Calculated properties

Q: What does r2SCAN+D3(BJ)-ATM give for a (101̄0)-oriented La₆InSn₂ surface (#189) (22.6 Å thick layer)?
A: The E_vac − EF is 2.76 eV.

Q: What does DFT-LDA give for a (001)-oriented Sc₄CSn₂ surface (#139) (22.2 Å thick layer)?
A: The E_vac − EF is 3.88 eV.

Task: estimate the GGA-PBEsol result for a (100)-oriented Cs₂IrCl₄Br₂ surface (#139) (11.1 Å thick layer).
Answer: E_vac − EF 5.97 eV

Task: estimate the N12-SX result for the (100) surface of Y2Pd2Au (P4/mbm) (7.4 Å film).
Answer: E_vac − EF 3.02 eV

Q: What does GGA-PBEsol give for a (101)-oriented Ta₄WMn₅ surface (#123) (11.8 Å thick layer)?
A: The E_vac − EF is 4.13 eV.

Task: estimate the r2SCAN meta-GGA result for the (110) surface of Sc5Ni4Zn (P4/mmm) (6.7 Å film).
Answer: E_vac − EF 3.64 eV

Task: estimate the DFT-LDA result for a (110)-oriented ZrTiPd₂ surface (#123) (10.8 Å thick layer).
Answer: E_vac − EF 3.66 eV

Task: estimate the GGA-PBEsol result for the (010) surface of ZrMo3C2N2 (C2/m) (5.9 Å film).
Answer: E_vac − EF 3.70 eV

Q: What does HSE06 hybrid DFT give for a (110)-oriented RuPtZnAl surface (#216) (4.2 Å thick layer)?
A: The E_vac − EF is 4.70 eV.

Task: estimate the r2SCAN+D3(BJ)-ATM result for a (100)-oriented SrScAs surface (#129) (14.9 Å thick layer).
Answer: E_vac − EF 3.18 eV

Task: estimate the r2SCAN+rVV10 result for a (110)-oriented SnTe₃ surface (#123) (15.7 Å thick layer) (remark: doubtful).
Answer: E_vac − EF 4.65 eV

Task: estimate the r2SCAN meta-GGA result for a neutral Ru vacancy in a sheet of RuS (36-atom cell) (remark: doubtful).
Answer: E_vac − EF 4.77 eV